Computed values

According to r2SCAN+SOC, a Pt atom occupying an Au lattice site in AuCu [Pm$\bar{3}$m, #221] (substitution level 1/16) has a density of states within about 0.4 eV of the Fermi level of 0.287 states/eV per atom.
According to r2SCAN, a Ge atom occupying a Ga lattice site (4-fold site) in Ga$_{3}$Ir$_{4}$NiY$_{2}$ [C222, #21] (substitution level 1/9) has a substitution energy of -0.1 eV.